Calculated properties

r2SCAN+SOC gives the (110) face of intermetallic Mg3IrAu2 (P4/mmm, no. 123) (8.8 Å film) (remark: doubtful: it includes the strain energy of another functional's geometry) a surface formation energy of 1.30 J/m2. PET-OMat-S+D3(BJ) (machine-learned potential) predicts that the (100) face of indium gallium aluminum antimonide In2Ga2AlSb5 (I-4m2, no. 119) (8.9 Å film) has a surface formation energy of 0.61 J/m2.